Within r2SCAN+SOC, n-type carriers in chalcopyrite magnesium silicon nitride in I-42d is found to have a highest power factor normalised by the relaxation time at 300 K of 2.7 ×10¹⁰ W/(m K² s), a highest power factor normalised by the relaxation time at 600 K of 7.7 ×10¹⁰ W/(m K² s) and a highest power factor normalised by the relaxation time at 900 K of 14 ×10¹⁰ W/(m K² s).
Within r2SCAN+SOC, n-type carriers in O9 Rb2 Si4 in P6_3/m is found to have a highest power factor normalised by the relaxation time at 300 K of 2.8 ×10¹⁰ W/(m K² s), a highest power factor normalised by the relaxation time at 600 K of 7.6 ×10¹⁰ W/(m K² s) and a highest power factor normalised by the relaxation time at 900 K of 14 ×10¹⁰ W/(m K² s).